Simulation summary

InAl2Sb3 (Cc), (010) surface, 6.7 Å film | r2SCAN | γ<sub>surf</sub> 0.59 J/m^2
(1 1 0) Mg<sub>4</sub>La<sub>2</sub>PtAg surface (Amm2), 7.8 Å film | vdW-DF2 (remark: doubtful: it includes the strain energy of another functional's geometry) | γ<sub>surf</sub> 1.04 J/m^2
(11-20) ordered K<sub>0.5</sub>Na<sub>0.5</sub>GeAs surface (P3m1), 3.8 Å film | PBEsol+D3(BJ) (remark: doubtful: it includes the strain energy of another functional's geometry) | γ<sub>surf</sub> 0.62 J/m^2
(0 0 1) AuAg surface (Pmma), 10.0 Å film | vdW-DF-cx (remark: doubtful: it includes the strain energy of another functional's geometry) | γ<sub>surf</sub> 1.40 J/m^2
(11-20) CdInAsS surface (R3m), 12.7 Å film | PBEsol | γ<sub>surf</sub> 0.45 J/m^2
(11-20) ordered Sc<sub>2</sub>CS<sub>0.5</sub>Se<sub>0.5</sub> surface (P-6m2), 3.4 Å film | MACE-MPA-0 (machine-learned potential) | γ<sub>surf</sub> 1.19 J/m^2
(1 0 1) HfZr<sub>2</sub>Ga<sub>2</sub> surface (P4/mbm), 11.5 Å film | optB88-vdW (remark: doubtful: it includes the strain energy of another functional's geometry) | γ<sub>surf</sub> 2.00 J/m^2
Ag2Cu7 (Immm), (110) surface, 8.4 Å film | r2SCAN-L (remark: doubtful: it includes the strain energy of another functional's geometry) | γ<sub>surf</sub> 1.18 J/m^2
(0 0 1) VMo<sub>2</sub> surface (I4/mmm), 13.8 Å film | LDA (remark: doubtful: it includes the strain energy of another functional's geometry) | γ<sub>surf</sub> 4.06 J/m^2
ilmenite NiTiO3 (R-3), (11-20) surface, 5.0 Å film | PBEsol (remark: not the ground state) | γ<sub>surf</sub> 1.37 J/m^2
(0 0 1) Pb<sub>2</sub>SeO<sub>4</sub>F<sub>2</sub> surface (C2/c), 8.3 Å film | PBEsol | γ<sub>surf</sub> 0.29 J/m^2
Ba2MgAu6Si (R-3m), (11-20) surface, 10.1 Å film | LDA (remark: doubtful: it includes the strain energy of another functional's geometry) | γ<sub>surf</sub> 0.97 J/m^2